Co4Ni4N (I4/mmm), superlattice period 1 + 1 by LDA -> net magnetic moment 0.81 μB per atom
BaTiO3 (Amm2) by PBEsol -> mean electron effective mass 0.68 electron masses [expt.: BaTiO3 (P4mm): electron mass 6.5 m_e (n-type)]
Gd4BiSbO4 (Pmmn), superlattice period 2 + 2 by HSE06 -> formation energy -2.75 eV per atom
TaCo2Al (Fm-3m) by PET-OMat-S (machine-learned potential) -> volume 13.1 Å³ per atom
AlSiSb (P3m1) by HSE06 -> volume 26.1 Å³ per atom
ScInTe2 (P-6m2), superlattice period 2 + 2 by optPBE-vdW -> volume 32.7 Å³ per atom
AuInGeS4 (I-4) by SevenNet-l3i5 (machine-learned potential) -> formation energy -0.28 eV per atom
cubic perovskite SrSiO3 by BEEF-vdW -> computed band gap 2.54 eV
CaBiSbO4 (Cm), superlattice period 1 + 1 by LDA -> median energy of the optical transitions 6.180 eV
Hf2CrCd (P4/mmm) by HSE06 -> computed band gap 0.00 eV
Os2MnCoSn8 (P4212), superlattice period 2 + 2 by SevenNet-0 (machine-learned potential) -> volume 20.2 Å³ per atom
NbS2 (P63mc) by r2SCAN+D3(BJ) -> density of states within about 0.4 eV of the Fermi level 0.517 states/eV per atom
TiSnSe4 (C2/m) by r2SCAN+D3(BJ) -> volume 24.2 Å³ per atom
Mg2ZnCdSSe3 (Cm), superlattice period 1 + 1 by PBEsol -> formation energy -0.94 eV per atom
HfZrNi2Si2Ge2 (Pmm2), superlattice period 1 + 1 by r2SCAN -> mean distance from Si to its 4 nearest neighbours 2.459 Å
Nb2AlGa (I-4m2), superlattice period 1 + 1 by PBEsol -> formation energy -0.30 eV per atom
CaMgSbI, sheet, two layers, parallel, I over Ca by HSE06+D3 -> computed band gap 2.08 eV
Ta2Zr2In2AlGa (P4mm), superlattice period 3 + 3 by PBEsol (remark: doubtful: differences from other cells or methods may come from unequal k-meshes, smearings or other settings) -> density of states within about 0.4 eV of the Fermi level 0.457 states/eV per atom
SrZn2Bi2 (I4/mmm) by PET-OMat-S (machine-learned potential) -> formation energy -0.29 eV per atom
CaMg2S3 (P-3m1) by TASK -> hole mass (harmonic mean over directions) 0.601 m_e
ZrNiAuSi2 (I-4m2) by r2SCAN-L (remark: doubtful: it includes the strain energy of another functional's geometry) -> formation energy -0.43 eV per atom
ZrCl2Br2 (P2/c) by HSE06+D3 -> volume 32.5 Å³ per atom
Cd4S2SeTe (I-4) by PBEsol -> formation energy -0.53 eV per atom
WPtRhCo (Pma2), superlattice period 2 + 2 by PBEsol -> volume 13.5 Å³ per atom
ZrTiSe2S2 (P21/m), superlattice period 2 + 2 by rVV10 -> formation energy -1.37 eV per atom
Sc4ZrTiO2 (P-3m1), superlattice period 2 + 2 by SevenNet-l3i5 (machine-learned potential) (remark: doubtful: it relaxed to a cell whose proportions differ from the given one's by over 8%) -> bulk modulus 96 GPa
NiAs-type ScTe (P63/mmc) by PBEsol -> formation energy -1.22 eV per atom
ZnCrN2 (P63mc) by RPA@r2SCAN -> formation energy -0.17 eV per atom
Ba2SrMgSe4 (P2/m) by HSE06 -> hole mass (harmonic mean over directions) 0.461 m_e
Pt4CuAl3 (Pmmm) by mTASK -> density of states within about 0.4 eV of the Fermi level 0.240 states/eV per atom
BaSrMg6Ag4 (Pmma), 2 + 2 superlattice by r2SCAN -> formation energy -0.19 eV per atom
Ta2MoWN2 (P4mm), superlattice period 1 + 1 by LDA -> computed band gap 0.00 eV